Simulation summary

harmonic transition-state theory on rev-vdW-DF2 run on surface reaction Zn(C2H5)(hfac)(ads) → Zn(C2H5)(ads) + hfac(ads) on Ir(111), hfac: hexafluoroacetylacetonate (remark: this method missed its lab check on barriers) finished: log10(k_f/s⁻¹) at 200 °C = 9.5, log10(k_f/s⁻¹) at 300 °C = 10.2, log10(k_f/s⁻¹) at 400 °C = 10.7, log10(k_rev/s⁻¹) at 300 °C, per site at unit coverages = 11.1, log10 of the reaction probability per incident gas molecule at 300 °C = 0.0
harmonic transition-state theory on rev-vdW-DF2 run on surface dissociation step Ti(NH)Br2* + * → Ti(NH)Br* + Br* on N/Ti-terminated TiN(100) (remark: this method missed its lab check on barriers) finished: log10(k_f/s⁻¹) at 200 °C = 1.6, log10(k_f/s⁻¹) at 300 °C = 3.5, log10(k_f/s⁻¹) at 400 °C = 4.9, log10(k_rev/s⁻¹) at 300 °C, per site at unit coverages = 10.8
harmonic transition-state theory on rev-vdW-DF2 run on reaction Ni(dmap)* → Ni* + dmap* on Si-terminated NiSi2(111), dmap: 1-dimethylamino-2-propoxide (remark: this method missed its lab check on barriers; no saddle was found on the path) finished: log10(k_f/s⁻¹) at 200 °C = 8.5, log10(k_f/s⁻¹) at 300 °C = 9.6, log10(k_f/s⁻¹) at 400 °C = 10.4, log10(k_rev/s⁻¹) at 300 °C, per site at unit coverages = 11.0
harmonic transition-state theory on r2SCAN+rVV10//rev-vdW-DF2 run on loss of one H atom from adsorbed CH2CH2OH to the Co(0001) surface, leaving CH2CHOH* and H* (remark: the same calculation in rev-vdW-DF2 missed its lab check on barriers) finished: log10(k_f/s⁻¹) at 200 °C = 10.1, log10(k_f/s⁻¹) at 300 °C = 10.5, log10(k_f/s⁻¹) at 400 °C = 10.9, log10(k_rev/s⁻¹) at 300 °C, per site at unit coverages = 6.6
harmonic transition-state theory on optB88-vdW//rev-vdW-DF2 run on loss of one O atom from adsorbed CHCHO to the W(110) surface, leaving C2H2* and O* (remark: the same calculation in rev-vdW-DF2 missed its lab check on barriers) finished: log10(k_f/s⁻¹) at 200 °C = 11.2, log10(k_f/s⁻¹) at 300 °C = 11.5, log10(k_f/s⁻¹) at 400 °C = 11.8, log10(k_rev/s⁻¹) at 300 °C, per site at unit coverages = -11.5
harmonic transition-state theory on optB88-vdW//rev-vdW-DF2 run on the reaction TiI4* → TiI3* + I* on Si/Ti-terminated Ti5Si3(0001) (remark: the same calculation in rev-vdW-DF2 missed its lab check on barriers; its magnetic state may differ from rev-vdW-DF2's; the program warned about an electronic state; the barrier may be far too high, as the path may not begin at the reactant's lowest pose; it probably has a faster way to split) finished: log10(k_f/s⁻¹) at 200 °C = 4.7, log10(k_f/s⁻¹) at 300 °C = 6.0, log10(k_f/s⁻¹) at 400 °C = 7.0
harmonic transition-state theory on r2SCAN+rVV10//rev-vdW-DF2 run on Ru(C2H4)* → Ru* + C2H4* on the Ru(0001) surface (remark: the same calculation in rev-vdW-DF2 missed its lab check on barriers) finished: log10(k_f/s⁻¹) at 200 °C = 6.8, log10(k_f/s⁻¹) at 300 °C = 7.9, log10(k_f/s⁻¹) at 400 °C = 8.7, log10(k_rev/s⁻¹) at 300 °C, per site at unit coverages = 7.9
harmonic transition-state theory on rev-vdW-DF2 run on dissociation of adsorbed MoOCl2 into MoCl2* and O* on Si-terminated Mo3Si(110) (remark: this method missed its lab check on barriers) finished: log10(k_f/s⁻¹) at 200 °C = 8.4, log10(k_f/s⁻¹) at 300 °C = 9.2, log10(k_f/s⁻¹) at 400 °C = 9.7, log10(k_rev/s⁻¹) at 300 °C, per site at unit coverages = 9.6
harmonic transition-state theory on r2SCAN+rVV10//rev-vdW-DF2 run on loss of one H atom from adsorbed CH3CHCH2 to the Mo(111) surface, leaving CH3CHCH* and H* (remark: the same calculation in rev-vdW-DF2 missed its lab check on barriers) finished: log10(k_f/s⁻¹) at 200 °C = 7.2, log10(k_f/s⁻¹) at 300 °C = 8.3, log10(k_f/s⁻¹) at 400 °C = 9.0, log10(k_rev/s⁻¹) at 300 °C, per site at unit coverages = 5.4, log10 of the reaction probability per incident gas molecule at 300 °C = 0.0
harmonic transition-state theory on RPBE//rev-vdW-DF2 run on loss of one H atom from adsorbed NH2NH to the Ni(111) surface, leaving NH2N* and H* finished: log10(k_f/s⁻¹) at 200 °C = 4.8, log10(k_f/s⁻¹) at 300 °C = 6.5, log10(k_f/s⁻¹) at 400 °C = 7.7, log10(k_rev/s⁻¹) at 300 °C, per site at unit coverages = 2.3
harmonic transition-state theory on rev-vdW-DF2 run on ScSi(010) surface reaction cyclo[C(CH3)(SiCl2)CHCHCHCH](ad) → cyclo[C(CH3)(SiCl)CHCHCHCH](ad) + Cl(ad) (Sc/Si-terminated, axis convention c < a < b) (remark: this method missed its lab check on barriers) finished: log10(k_f/s⁻¹) at 200 °C = 10.2, log10(k_f/s⁻¹) at 300 °C = 10.8, log10(k_f/s⁻¹) at 400 °C = 11.2
harmonic transition-state theory on r2SCAN+rVV10//rev-vdW-DF2 run on reaction Cu(hfac)2* → Cu(CF3C(O)CC(CF3)O)(hfac)* + H* on Al-terminated θ-CuAl2(001) precovered with 0.5 hfac per nm², 1.83 nm² cell, hfac: hexafluoroacetylacetonate (remark: the same calculation in rev-vdW-DF2 missed its lab check on clean surfaces' barriers; an adsorbed state may be short-lived; it may split as it lands; the surface itself rearranges; may be too fast, as any rise to the separated fragments isn't counted) finished: log10(k_f/s⁻¹) at 200 °C = -14.5, log10(k_f/s⁻¹) at 300 °C = -9.6, log10(k_f/s⁻¹) at 400 °C = -6.1
harmonic transition-state theory on optB88-vdW//rev-vdW-DF2 run on the reaction HCN* → CN* + H* on N-terminated ε-TaN(10-11) (remark: the same calculation in rev-vdW-DF2 missed its lab check on barriers) finished: log10(k_f/s⁻¹) at 200 °C = 3.6, log10(k_f/s⁻¹) at 300 °C = 5.3, log10(k_f/s⁻¹) at 400 °C = 6.5, log10(k_rev/s⁻¹) at 300 °C, per site at unit coverages = 4.0, log10 of the reaction probability per incident gas molecule at 300 °C = 0.0
harmonic transition-state theory on RPBE//rev-vdW-DF2 run on AlH2Cl* -> AlHCl* + H* on γ-TiAl(110) with Al termination (remark: a bond is so stretched that an adsorbate may be little more than its pieces) finished: log10(k_f/s⁻¹) at 200 °C = 11.6, log10(k_f/s⁻¹) at 300 °C = 11.8, log10(k_f/s⁻¹) at 400 °C = 11.9
harmonic transition-state theory on optB88-vdW//rev-vdW-DF2 run on decomposition of surface-bound Ru(C2H5)Cl(CO)3 to surface-bound RuCl(CO)3 and C2H5 on aluminum-terminated RuAl(100) (remark: the same calculation in rev-vdW-DF2 missed its lab check on barriers) finished: log10(k_f/s⁻¹) at 200 °C = 7.6, log10(k_f/s⁻¹) at 300 °C = 8.7, log10(k_f/s⁻¹) at 400 °C = 9.5, log10(k_rev/s⁻¹) at 300 °C, per site at unit coverages = 1.5
harmonic transition-state theory on rev-vdW-DF2 run on surface reaction CH2C(a) → CHC(a) + H(a) on the Si termination of HfSi(210) (unit cell axes b < c < a) (remark: this method missed its lab check on barriers) finished: log10(k_f/s⁻¹) at 200 °C = 3.3, log10(k_f/s⁻¹) at 300 °C = 5.0, log10(k_f/s⁻¹) at 400 °C = 6.2, log10(k_rev/s⁻¹) at 300 °C, per site at unit coverages = 9.0
harmonic transition-state theory on rev-vdW-DF2 run on the reaction MoOBr* → MoBr* + O* on Si-terminated tetragonal MoSi2(112) precovered with 12.1 O per nm², 1.24 nm² cell (remark: this method missed its lab check on clean surfaces' barriers; the surface itself rearranges; the layer rearranges into a higher form than its reference, and a lower one may exist; the layer has a lower arrangement that the search missed; the barrier may be too high, as the path starts above the reactants' lowest state; may include a further rebuilding of the surface; may be too fast, as any rise to the separated fragments isn't counted) finished: log10(k_f/s⁻¹) at 200 °C = -12.3, log10(k_f/s⁻¹) at 300 °C = -7.9, log10(k_f/s⁻¹) at 400 °C = -4.8
harmonic transition-state theory on rev-vdW-DF2 run on cyclo[CCCHCHCH]_ad → CCHCHCHC_ad on the (211) surface of Rh (remark: this method missed its lab check on barriers) finished: log10(k_f/s⁻¹) at 200 °C = 9.0, log10(k_f/s⁻¹) at 300 °C = 9.8, log10(k_f/s⁻¹) at 400 °C = 10.3, log10 of the reverse rate constant in s⁻¹ at 300 °C = 0.9
harmonic transition-state theory on rev-vdW-DF2 run on on-surface decomposition Ni(CH3CH(CH3)NC(CH2)NCH(CH3)CH3)* → Ni* + CH3CH(CH3)NC(CH2)NCH(CH3)CH3* over Ni/Si-terminated NiSi(111) (remark: this method missed its lab check on barriers) finished: log10(k_f/s⁻¹) at 200 °C = 5.6, log10(k_f/s⁻¹) at 300 °C = 6.8, log10(k_f/s⁻¹) at 400 °C = 7.7, log10(k_rev/s⁻¹) at 300 °C, per site at unit coverages = 6.7
harmonic transition-state theory on r2SCAN+rVV10//rev-vdW-DF2 run on the reaction cyclo[CH(SiI)CHCHCHCH]* → cyclo[CH(Si)CHCHCHCH]* + I* on Si-terminated PtSi(011) (axes b < a < c) (remark: the same calculation in rev-vdW-DF2 missed its lab check on barriers; the saddle has no imaginary mode on a rigid slab) finished: log10(k_f/s⁻¹) at 200 °C = 7.4, log10(k_f/s⁻¹) at 300 °C = 8.3, log10(k_f/s⁻¹) at 400 °C = 9.0, log10(k_rev/s⁻¹) at 300 °C, per site at unit coverages = 6.0
harmonic transition-state theory on optB88-vdW//rev-vdW-DF2 run on surface reaction CH3NC(CH3)NC_ads → CH3CNCH3_ads + CN_ads at the Al/Ni-terminated (110) surface of NiAl (remark: the same calculation in rev-vdW-DF2 missed its lab check on barriers) finished: log10(k_f/s⁻¹) at 200 °C = 5.0, log10(k_f/s⁻¹) at 300 °C = 6.3, log10(k_f/s⁻¹) at 400 °C = 7.2, log10(k_rev/s⁻¹) at 300 °C, per site at unit coverages = 7.0
harmonic transition-state theory on optB88-vdW//rev-vdW-DF2 run on SiHCl* dissociation into SiCl* and H* on the Si-terminated C49-TiSi2(021) surface (a < c < b) (remark: the same calculation in rev-vdW-DF2 missed its lab check on barriers) finished: log10(k_f/s⁻¹) at 200 °C = 9.8, log10(k_f/s⁻¹) at 300 °C = 10.4, log10(k_f/s⁻¹) at 400 °C = 10.8, log10(k_rev/s⁻¹) at 300 °C, per site at unit coverages = 6.9
harmonic transition-state theory on r2SCAN+rVV10//rev-vdW-DF2 run on dissociation of adsorbed cyclo[CH2CH2CH2CH2CH2] into cyclo[CH2CH2CH2CH2CH]* and H* on Hf/N-terminated HfN(100) (remark: the same calculation in rev-vdW-DF2 missed its lab check on barriers; the program warned about an electronic state) finished: log10(k_f/s⁻¹) at 200 °C = 0.8, log10(k_f/s⁻¹) at 300 °C = 2.8, log10(k_f/s⁻¹) at 400 °C = 4.2, log10(k_rev/s⁻¹) at 300 °C, per site at unit coverages = -2.6, log10 of the reaction probability per incident gas molecule at 300 °C = -8.0
harmonic transition-state theory on optB88-vdW//rev-vdW-DF2 run on ring opening of adsorbed cyclo[CCCHCHCH] to adsorbed CHCHCCCH on the mixed Co/Si-terminated CoSi(100) surface (remark: the same calculation in rev-vdW-DF2 missed its lab check on barriers; the saddle has no imaginary mode on a rigid slab) finished: log10(k_f/s⁻¹) at 200 °C = 0.0, log10(k_f/s⁻¹) at 300 °C = 2.4, log10(k_f/s⁻¹) at 400 °C = 4.0, log10 of the reverse rate constant in s⁻¹ at 300 °C = 2.7
harmonic transition-state theory on optB88-vdW//rev-vdW-DF2 run on the reaction SiF2* → SiF* + F* on Ru/Si-terminated CsCl-type RuSi(110) (remark: the same calculation in rev-vdW-DF2 missed its lab check on barriers; no saddle, and the path may rise further) finished: log10(k_f/s⁻¹) at 200 °C = 4.1, log10(k_f/s⁻¹) at 300 °C = 5.6, log10(k_f/s⁻¹) at 400 °C = 6.6, log10(k_rev/s⁻¹) at 300 °C, per site at unit coverages = 11.6, log10 of the reaction probability per incident gas molecule at 300 °C = 0.0
harmonic transition-state theory on rev-vdW-DF2 run on the reaction cyclo[C(CH2)CHCHCHCH]* → cyclo[C(CH2)CCHCHCH]* + H* on Al/Sc-terminated Al3Sc(111) (remark: this method missed its lab check on barriers) finished: log10(k_f/s⁻¹) at 200 °C = -1.3, log10(k_f/s⁻¹) at 300 °C = 1.2, log10(k_f/s⁻¹) at 400 °C = 3.0, log10(k_rev/s⁻¹) at 300 °C, per site at unit coverages = 1.2, log10 of the reaction probability per incident gas molecule at 300 °C = 0.0
harmonic transition-state theory on optB88-vdW//rev-vdW-DF2 run on surface dissociation step AlFI2* + * → AlFI* + I* on Al/Co-terminated CoAl(110) (remark: the same calculation in rev-vdW-DF2 missed its lab check on barriers; an adsorbate has partly split) finished: log10(k_f/s⁻¹) at 200 °C = 11.2, log10(k_f/s⁻¹) at 300 °C = 11.4, log10(k_f/s⁻¹) at 400 °C = 11.6
harmonic transition-state theory on rev-vdW-DF2 run on surface reaction CH3N(CH)CH_ads → CH3NCH_ads + CH_ads at the Al/Ir-terminated (110) surface of IrAl (remark: this method missed its lab check on barriers) finished: log10(k_f/s⁻¹) at 200 °C = -2.3, log10(k_f/s⁻¹) at 300 °C = 0.4, log10(k_f/s⁻¹) at 400 °C = 2.2, log10(k_rev/s⁻¹) at 300 °C, per site at unit coverages = 2.8
harmonic transition-state theory on rev-vdW-DF2 run on dissociation of adsorbed AlBrCl3 into AlBrCl2* and Cl* on Al-terminated Al3Ta(110) (remark: this method missed its lab check on barriers) finished: log10(k_f/s⁻¹) at 200 °C = 12.0, log10(k_f/s⁻¹) at 300 °C = 12.1, log10(k_f/s⁻¹) at 400 °C = 12.1, log10(k_rev/s⁻¹) at 300 °C, per site at unit coverages = 10.1
harmonic transition-state theory on RPBE//rev-vdW-DF2 run on MeC(NMe)2* + H2O2* → MeC(NMe)(NHMe)* + OOH* on Cu(111), HMe-amd: N,N'-dimethylacetamidine, Me-amd: N,N'-dimethylacetamidinate (remark: a lower minimum lies just before the saddle) finished: log10 of the forward rate constant in s⁻¹ at 200 °C, per site at unit coverages = 7.7, log10 of the forward rate constant in s⁻¹ at 300 °C, per site at unit coverages = 8.1, log10 of the forward rate constant in s⁻¹ at 400 °C, per site at unit coverages = 8.4
harmonic transition-state theory on optB88-vdW//rev-vdW-DF2 run on transfer of one I atom from adsorbed cyclo[CH(SiI)CHCHCHCH] to the surface, giving cyclo[CH(Si)CHCHCHCH]*, on the silicon-terminated (111) facet of CoSi2 (remark: the same calculation in rev-vdW-DF2 missed its lab check on barriers) finished: log10(k_f/s⁻¹) at 200 °C = 10.7, log10(k_f/s⁻¹) at 300 °C = 11.4, log10(k_f/s⁻¹) at 400 °C = 11.9, log10(k_rev/s⁻¹) at 300 °C, per site at unit coverages = 7.8
harmonic transition-state theory on r2SCAN+rVV10//rev-vdW-DF2 run on reaction Rh(C2H4)2(Cp)* → Rh(C2H4)2* + (Cp)* on Si-terminated MnP-type RhSi(011) (axes b < a < c) (remark: the same calculation in rev-vdW-DF2 missed its lab check on barriers; DFT didn't follow the whole path; the saddle is mainly another motion than the bond's breaking) finished: log10(k_f/s⁻¹) at 200 °C = 6.9, log10(k_f/s⁻¹) at 300 °C = 8.0, log10(k_f/s⁻¹) at 400 °C = 8.9, log10(k_rev/s⁻¹) at 300 °C, per site at unit coverages = -8.1, log10 of the reaction probability per incident gas molecule at 300 °C = -0.8